First-principles data

[r²SCAN] TiCoSi [Pnma]: ΔH_f = -0.8 eV atom⁻¹
[DFT-LDA] In5N2PAs2 [R3m]: electronic density of states near the Fermi level (within about 0.2 eV) = 0.088 states/eV per atom
[GGA-PBEsol] ordered Ta0.5Nb0.5Zn3 [P4/mmm]: electronic density of states near the Fermi level (within about 0.4 eV) = 0.343 states/eV per atom
[AM05] Nb2W2Mo [Fmm2]: electronic density of states near the Fermi level (within about 0.2 eV) = 0.546 states/eV per atom
[r²SCAN] VRu2Zn [Fm-3m]: lattice parameter a = 5.962 Å
[vdW-DF] Sr2MgIn7 [P-4m2]: electronic density of states near the Fermi level (within about 0.4 eV) = 0.314 states/eV per atom
[r²SCAN] K2PbZrTe4 [P2/m], neutral antisite lead on the tellurium sublattice (next to 3 K, 1 Pb and 2 Zr), 32-atom supercell: calculated largest eigenvalue gap in the neighborhood of the Fermi level = 0.528 eV, calculated HOMO-LUMO energy gap ΔE_HL = 0.528 eV
[GGA-PBEsol] Mg2In9Bi [P4/mmm], Ca substituting for Mg, 1 in 4: substitution energy = -1.1 eV
[HSE] Na2AgP [Cmcm], neutral interstitial hydrogen atom, supercell size: 32 atoms, reference: pure elements (remark: doubtful: it includes the strain energy of another functional's geometry): E_f = 0.9 eV
[optB88-vdW] Sc3HfZr2Ir6 [Cmmm] (remark: doubtful: it includes the strain energy of another functional's geometry): ΔH_f = -1.0 eV atom⁻¹
[BLYP] HfW3N2 [P4mm], neutral W vacancy (site 3 of 3), 24-atom cell, from the pure elements (remark: doubtful: it includes the strain energy of another functional's geometry): E_f = -1.0 eV
[GGA-PBEsol] Ru2Co2NiSi10(110) surface [C2/m], 9.1 Å thick film: electronic density of states near the Fermi level (within about 0.2 eV) = 0.422 states/eV per atom